{"compound": "TiAgGe", "space_group": "I4/mmm, #139", "system": "same cell size and shape as HfAgGe", "method": "DFT (PBE)", "electronic density of states near the Fermi level (within about 0.2 eV) [states/eV per atom]": 0.417}
{"compound": "Si5Ge3", "space_group": "P-43m", "system": "at 2 GPa", "method": "PBE+D2", "cell volume per atom [A^3/atom]": 20.2}
{"compound": "LiAg₂Ga", "space_group": "Fm3̄m, #225", "method": "DFT (PBEsol)", "B0 [GPa]": 85}
{"compound": "Pb₃ZrTi₂O₉", "space_group": "Cmmm, #65", "method": "PBE+U", "calculated energy gap [eV]": 2.36}